First-principles data

Ta3O6N (space group Cm) / r2SCAN / volume 13.8 Å^3/atom